formula, system, method, remark, result
GeSe in the amorphous state, "reaction Ge-Se + NH3 → Ge-NH2 + H-Se of one molecule with one Ge-Se bond, attack at the Ge of one GeSe4 unit, 2.4 Å bond taken as typical, leaving Se shared by 2 Ge with a bridging angle of 98°", r²SCAN+rVV10, a learned potential made the glass, zero-point energy correction to the reaction energy (relative to the free gas and the empty glass) -0.03 eV
"H-covered GaN(0001), with one Sc atom in the nearest like top site that isn't bonded to the site", "reaction H* + H* → H2(g) (recombinative desorption) at two neighbouring top atoms (Ga-H and Ga-H), three out of four top-layer atoms carry H, 1.05 nm² simulation cell", r²SCAN+rVV10, the initial surface has a lower form, "change in the reaction energy on including ZPE, with the products fully separated -0.14 eV"
Al3O3N in the amorphous state, "reaction Al-N + NH3 → Al-NH2 + H-N of one molecule with one Al-N bond, at a representative 2.04 Å Al–N bond, with the attacked Al coordinated by 4 O and 1 N, and the leaving N by 4 Al at 108°, 117° and 124° to that bond", r²SCAN+rVV10, a learned potential made the glass; other bonds change too; the molecule splits at another bond first, zero-point energy correction to the reaction energy (relative to the free gas and the empty glass) 0.20 eV
Si(100)-(2×1) with one Si–OH and one Si–H on every dimer (same-side OH ordering along the row), "reaction O-H* + O-Ti(NMe2)3* → (O)2Ti(NMe2)2* + HNMe2 (later ligand exchange; following O-H* + Ti(NMe2)4 → O-Ti(NMe2)3* + HNMe2; the grafted Ti is bonded to one O of the surface), 1.18 nm² supercell", r²SCAN+rVV10, may be largely strain, zero-point correction to ΔE_rxn to the separated products 0.03 eV
pristine anatase TiO2(001), "etch step *Ti + *OH + HBr(g) → *Ti-Br + H2O(g) (HBr turning OH into H2O; once the site has reacted with 1 HBr), 1.28 nm² surface cell", r²SCAN+rVV10, "the surface is metastable, as it has a lower form", "zero-point correction to ΔEr, non-interacting reactants to non-interacting products 0.08 eV"
otherwise adsorbate-free Ge(001)-(2×1), "reaction Si2H5* → SiH(SiH3)* + H* (decomposition of an adsorbed fragment; the group's H moves to a surface Ge atom that is bonded to its site, and its Si atom bonds to a surface Ge atom that is bonded to its site) at neighbouring atoms of two dimers in one row (Ge-Si2H5 and Ge-H), 2.56 nm² surface cell", r²SCAN+rVV10, "a state with two lone dangling bonds may have a lower, spin-polarized form", ZPE contribution to the reaction energy ΔE 0.00 eV
pristine Nb(110) surface, "reaction SiH4 → SiH3* + H* (dissociative adsorption), 1.23 nm² surface cell", r²SCAN+rVV10, -, change in zero-point energy from the separated reactants to the product -0.02 eV
Ta(110) bearing 0.8 terrace Br per nm², "etch step *TaBr + *Br → TaBr2(g) (the Ta is an adatom, and takes Br from the terrace), 1.23 nm² surface cell", r²SCAN+rVV10, the open-shell product is less sure, ZPE correction to the reaction energy with products fully separated -0.04 eV
bare (0001) surface of hexagonal La2O3, "etch step *La + *OH + HBr(g) → *La-Br + H2O(g) (HBr turning OH into H2O; once the site has reacted with 1 HBr), 1.20 nm² surface cell", r²SCAN+rVV10, -, ZPVE term in ΔEr (sep. reactants → sep. products) 0.08 eV
amorphous LaAlO3, "reaction La-O + HCl → La-Cl + H-O of one molecule with one La-O bond, at one 2.7 Å bond picked as typical, with the attacked La bonded to 7 O, and the leaving O to 2 Al and 2 La at angles of 77°, 92° and 134° to the bond", r²SCAN+rVV10, a learned potential made the glass; other bonds change too; the molecule falls apart with no barrier; the attacked bond doesn't fully break; includes a lasting rearrangement of the glass, zero-point energy correction to the reaction energy (relative to the free gas and the empty glass) 0.15 eV
bare Pt(111), "reaction GeH4 → GeH3* + H* (dissociative adsorption), 1.07 nm² cell", r²SCAN+rVV10, its electronic state is in doubt; other bonds change too, change in zero-point energy from the separated reactants to the product -0.07 eV
InGaZnO4 in the amorphous state, "reaction Ga-O + NH3 → Ga-NH2 + H-O of one molecule with one Ga-O bond, for cleavage of an individual 2 Å Ga–O bond chosen for a low-lying transition state, target Ga bearing 5 O, departing O shared by 2 Ga and 2 In at 93°, 100° and 121° to that bond", r²SCAN+rVV10, a learned potential made the glass; other bonds change too; the attacked bond doesn't fully break, zero-point energy correction to the reaction energy (relative to the free gas and the empty glass) 0.11 eV